formula	symmetry	case	functional	result
SnBa2Ge	Amm2	(001) in-plane biaxial strain of +2.25%	r2SCAN	length of lattice vector a 4.616 Å; lattice parameter b 5.372 Å; lattice parameter c 12.16 Å; density 5.132 g cm⁻³; mean distance to the closest neighbouring atom 3.221 Å; minimum distance from Ge to its nearest neighbors 2.857 Å
Ga2Al3InN6	Cm	+3% biaxial (001) strain at constant perpendicular cell length	PBEsol	static dielectric constant κ 11.1
Ir5In	P-62m	-	optB86b-vdW	minimum optical phonon frequency ω_min at the Γ point (imaginary modes negative) 98.09 cm-1
RuCa2	Fm-3m	-	LDA	K0 47 GPa